Simulation summary

We ran DFT-HSE06 on a substitutional Ni impurity at the Rh site in RhCoCuAl3 (space group #5) (substituted fraction x = 1/4) and found that its substitutional energy is 1.1 eV. We ran DFT-r2SCAN on the (100) surface of ZrTaN3 (space group Pnma) (11.4 Å film) and found that its ionisation energy is 5.7 eV. When a neutral P self-interstitial in antimony phosphide (space group #2) (36-site supercell) is calculated with DFT (LDA), the D(E) averaged from about 0.4 eV below to about 0.4 eV above EF is 0.249 states/eV per atom. When an AcLaS4(010) slab (space group #8) (film thickness 5.2 Å) is calculated with DFT-HSE06, the computed VBM–CBM gap is 3.5 eV.